Calculated properties

1. a regular As-As bond with added 2 H near the interface of Al2O3 on As-terminated In0.5Ga0.5As(001), 1.2 Å into the In0.5Ga0.5As from interface 1, the upper As-terminated (001) face of In0.5Ga0.5As against Al2O3: TASK (remark: one site in one model; shallow levels aren't counted; includes a wider rearrangement of the stack) stable charge state at the VBM of In0.5Ga0.5As 2 e, q (E_F at In0.5Ga0.5As CBM) 0.00 e